DFT results

- non-crystalline ZrF4, ligand transfer F* + TiCl4 → Cl* + TiFCl3, which hands Cl to a top Zr atom (originally bonded to 6 F), 1.39 nm² surface cell: transition-state theory on HSE06-D3(BJ)//r2SCAN+rVV10 (remark: r2SCAN+rVV10 missed its lab check on barriers; a higher saddle may lie on the way; one site of one small amorphous model; the products lie above the transition state) log10 of the rate of crossing the barrier in s⁻¹ (from the gas at 1 Torr, per free site, 350 °C) 4.1